Q: What does r2SCAN+rVV10 with HSE06 band edges give for BiInO$_3$ (010) with a WTe$_2$ (001) overlayer (remark: this method failed a lab check: a barrier's change between two metals on one substrate)?
A: The barrier height Φ$_{Bn}$ is 1.78 eV and the barrier height Φ$_{Bp}$ is 2.06 eV.

Task: estimate the r2SCAN+rVV10 result for the Li (100)/CoB (210) interface.
Answer: W$_{sep}$ 2.51 J/m^2, minimum interfacial distance 2.13 angstrom and junction contact potential -2.41 eV

Task: estimate the HSE06 with spin–orbit coupling result for the InP/In$_{0.875}$Al$_{0.125}$As$_{0.3125}$P$_{0.6875}$ heterojunction, pseudomorphic on InP(001).
Answer: electron barrier from the first layer into the second layer 0.0215 eV, hole barrier from the first layer into the second layer -0.118 eV, calculated bandgap of the first layer 1.38 eV and calculated bandgap of the second layer 1.29 eV

Task: estimate the r2SCAN+rVV10 result for Fm-3m ZrN(100) on Fm-3m Rh(111).
Answer: W$_{sep}$ 3.57 J/m^2, minimum interfacial distance 2.62 angstrom and junction contact potential -3.05 eV